ZnAu2Al (space group Cm) was studied in HISS+SOC, where its density of states within about 0.2 eV of the Fermi level equals 0.183 states/eV per atom and its mean Fermi velocity equals 12.41 10⁵ m/s.